Task: estimate the r2SCAN+rVV10 result for cubic hafnium oxide (111) deposited on calcium selenide (100).
Answer: W_sep 0.687 J m⁻², minimum atom–atom distance between film and substrate 2.25 Å and dipole-induced potential shift at the interface 0.379 eV

Task: estimate the r2SCAN+rVV10 result for erbium (10-10) deposited on tungsten diphosphide (010).
Answer: W_sep 3.16 J m⁻², minimum atom–atom distance between film and substrate 2.56 Å and contact potential difference Φ(film) − Φ(substrate) -1.48 eV

Task: estimate the r2SCAN+rVV10 result for SiGe (110) deposited on indium arsenide (110).
Answer: W_sep 1.29 J m⁻² and minimum atom–atom distance between film and substrate 2.36 Å

Task: estimate the r2SCAN+rVV10 result for tin (100) deposited on cubic gallium nitride (110) (remark: this method failed a lab check: work of separation).
Answer: W_sep 1.16 J m⁻²

Q: What does r2SCAN+rVV10 give for Nb5B6 (010) deposited on lutetium orthovanadate (110) (remark: this method failed a lab check: work of separation)?
A: The W_sep is 2.42 J m⁻².

Task: estimate the r2SCAN+rVV10 result for I4/mmm In(101) on Pm-3n W(110), fit 3.
Answer: W_sep 3.19 J m⁻², minimum atom–atom distance between film and substrate 2.80 Å and contact potential difference Φ(film) − Φ(substrate) -0.831 eV

Task: estimate the r2SCAN+rVV10 result for R-3m GeSb2Te4(0001) on Immm CsO(010).
Answer: W_sep 0.391 J m⁻², minimum atom–atom distance between film and substrate 3.55 Å and dipole-induced potential shift at the interface 1.83 eV

Task: estimate the r2SCAN+rVV10 result for P4/nmm TmOI(001) on P-3m1 CaCd2P2(0001).
Answer: W_sep 0.322 J m⁻², minimum atom–atom distance between film and substrate 3.26 Å and dipole-induced potential shift at the interface -0.645 eV